DFT results

| Formula | Case | Theory | Remark | Reaction energy of the ligand's uptake [eV] |
|---|---|---|---|---|
| HfO2(-111) (monoclinic, fluorinated surface, 18.3 F/nm²) | reaction Hf* + F* + HNMe2(g) → Hf(NMe2)* + HF(g) at a top Hf atom (originally bonded to 6 F; already out on the surface, 6.3 Å from its lattice site), in a rebuilt form of the surface, 1.31 nm² cell | HSE06-D3(BJ)//r2SCAN+rVV10 | not checked against measurements; includes a rearrangement of the surface; the surface has many rebuilt forms, and lower ones may exist; the surface is metastable, as it has a lower form | 0.81 |
| β-ZrF4(-111) | reaction Zr(NMe2)3* + F* + HNMe2(g) → Zr(NMe2)4* + HF(g) at a top Zr atom (originally bonded to 6 F), 1.80 nm² cell | RPBE//r2SCAN+rVV10 | not checked against measurements; a state may be metastable | 1.76 |